formula; space group; functional; result
Cs3Rb3VBr8; R-3m; r2SCAN+U+rVV10; "hole eff. mass (ab plane) 19 m₀; hole effective mass along c 16 m₀"
Ca3Co2O6; C2/c; r2SCAN+U; "hole effective mass mh* at 5° to the [101] axis 2.7 m₀; hole effective mass mh* at 13° to the [10−1] axis 4.2 m₀; hole mass along the b-axis 30 m₀"
InCsPo2; I4/mcm, tetragonal; r2SCAN+rVV10; "hole eff. mass (ab plane) 0.84 m₀; hole effective mass along c 0.90 m₀"
CrHBr4; C2/c, monoclinic; r2SCAN+U+rVV10; "hole effective mass mh* at 16° to the [101] axis 2.7 m₀; hole effective mass mh* at 12° to the [10−1] axis 3.8 m₀; hole mass along the b-axis 22 m₀"
BaAgSe2O8; P-1, triclinic; r2SCAN meta-GGA; "hole band mass in a direction inclined at 2° to [100] 2.4 m₀; hole effective mass at 7° from the normal to the ac plane 13 m₀"
KNpF4; Cmmm; r2SCAN meta-GGA; hole mass along the b-axis 33 m₀
SnInAgSe4; Imma, orthorhombic; r2SCAN+rVV10; "hole mass along the b-axis 0.60 m₀; effective hole mass parallel to a 0.71 m₀; hole effective mass along c 0.85 m₀"
MgB2C2; Cmce, orthorhombic; r2SCAN meta-GGA; "effective hole mass parallel to a 0.40 m₀; hole mass along the b-axis 0.48 m₀; hole effective mass along c 13 m₀"
Nb3OBr7; P3m1, trigonal; r2SCAN+rVV10; "hole eff. mass (ab plane) 6.2 m₀; hole effective mass along c 6.2 m₀"
KPrPdO3; C2/m; r2SCAN meta-GGA; "hole mass along the b-axis 1.2 m₀; hole effective mass along c 15 m₀"
YKGeS3; P21/m, monoclinic; r2SCAN+rVV10; "hole mass along the b-axis 0.39 m₀; hole effective mass mh* at 3° to the [101] axis 2.3 m₀; hole effective mass mh* at 13° to the [10−1] axis 26 m₀"
ZrI4; C2/c, monoclinic; r2SCAN+rVV10; "hole mass along the b-axis 1.6 m₀; effective hole mass parallel to a 1.6 m₀; mh* (⊥ ab plane) 7.6 m₀"
Sn2MgNa2S6; C2/m, monoclinic; r2SCAN meta-GGA; "effective hole mass parallel to a 0.47 m₀; hole mass along the b-axis 0.63 m₀; mh* (⊥ ab plane) 9.5 m₀"
C8H7Br2NO; P21/c, monoclinic; r2SCAN+rVV10; "hole effective mass mh* at 17° to the [101] axis 1.4 m₀; hole effective mass mh* at 21° to the [10−1] axis 3.2 m₀; hole mass along the b-axis 6.2 m₀"
AgRa2F8; Immm, orthorhombic; r2SCAN meta-GGA; effective hole mass parallel to a 1.3 m₀
NpPdCl6; C2/m, monoclinic; r2SCAN+rVV10; "mh at 13° to the (100) plane normal 4.5 m₀; effective mass of holes at 13° to the c-axis 15 m₀; hole mass along the b-axis 30 m₀"